r²SCAN (on a learned potential's structures, which DFT didn't relax again where its forces were small, with any size correction from that potential's own relaxations) predicts that TaMo2O6 (space group P42/mnm) has a hydrogen interstitial migration energy along the most favorable pathway of 1.06 eV.
r2SCAN meta-GGA predicts that a (101)-oriented surface of Ti-Mn-Rh compound Ti3Mn2Rh (space group No. 123) has a surface formation energy of 2.17 J m-2.
DFT-LDA gives the lanthanum ruthenium germanide LaRuGe (space group No. 129) (compare: mixture) a DFT-LDA atomic volume of 20.87 Å³ per atom and an E_form calculated within the LDA of -0.687 eV atom⁻¹.
r²SCAN+rVV10 gives stannite-type CuZn2InSe4 a ρ of 5.56 g cm⁻³, a signed distance to the hull of all other phases (positive above) of 5 meV atom⁻¹ and an E_coh per atom of 3.28 eV atom⁻¹.